Computed values

PBEsol gives sulfur at the selenium position in TiZrCSe (No. 160) (substitution level 1/7) an electronic density of states near the Fermi level (within about 0.4 eV) of 0.375 states/eV per atom. PBE predicts that silver at the ruthenium position in CsCl-type RuAl (substitution level 1/16) (remark: doubtful) has an electronic density of states near the Fermi level (within about 0.4 eV) of 0.648 states/eV per atom.